triclinic MgInAlSeS3 in P1 by HSE03 (remark: doubtful: it includes the strain energy of another functional's geometry) => E_mix (ref. MgInAlSe4 and MgInAlS4, both I-4) 2.392 meV atom⁻¹